When a silicon vacancy near the interface of HfO2/SiO2 on Si0.75Ge0.25(001) coherently strained to Si (3.1 Å into the Si0.75Ge0.25 from interface 1, the upper (001) face of Si0.75Ge0.25 against SiO2) is calculated with r2SCAN (remark: one site in one model; one charge is only metastable; the same calculation in HSE06 missed its lab check), the transition level above valence band of Si0.75Ge0.25 (+1/0) is -0.21 eV.

We ran r2SCAN on an O vacancy with added 2 H near the interface of SiO2 on Si0.75Ge0.25(110) strained to Si (0.3 Å into the amorphous SiO2 from interface 1) (remark: one site in one model; one charge is only metastable; the same calculation in HSE06 missed its lab check) and found that its transition level above valence band of Si0.75Ge0.25 (0/-1) is 3.31 eV, its transition level above valence band of Si0.75Ge0.25 (0/-2) is 2.23 eV and its transition level above valence band of Si0.75Ge0.25 (-1/-2) is 1.16 eV.

When a Si vacancy with added 3 H near the interface of pseudomorphic Si0.75Ge0.25 on Si(001) (3.4 Å into the Si0.75Ge0.25 from interface 1) is calculated with HSE06 (remark: one site in one model; this method missed its lab check), the transition level above valence band of Si0.75Ge0.25 (+1/0) is 0.05 eV and the transition level above valence band of Si0.75Ge0.25 (0/-1) is 0.66 eV.